First-principles data

When a Ga atom (neighbours O at 1.79, 1.82 and 1.88 Å; nearest metal Zn at 3.10 Å; 1.86 Å from the defect) with the most spin in its sphere at an O vacancy (charge +1; the missing O was bonded to 1 In, 1 Ga and 2 Zn; nearest metals Ga at 1.9 Å, Zn at 2.0 Å, In at 2.5 Å, Zn at 2.6 Å and Zn at 3.3 Å) in amorphous InGaZnO4 is calculated with HSE06 on r2SCAN geometries (remark: not checked against measurements; a learned potential made the glass; it may ionize in a larger cell; this method's Ga and In couplings were 30 to 70% too small in two measured radicals; the isotropic part lacks core polarization; this form is never the stable one in HSE06), the ⁶⁹Ga isotropic hyperfine coupling constant is 1164 MHz, the ⁶⁹Ga hyperfine tensor principal component with the smallest absolute value is 1110 MHz, the principal ⁶⁹Ga HFCC (middle in magnitude) is 1113 MHz and the principal value of A(⁶⁹Ga) with the largest magnitude is 1268 MHz.